DFT results

At the r²SCAN level, PbPO3F in P31 shows a total magnetic moment per atom of 0.0 μ_B/atom.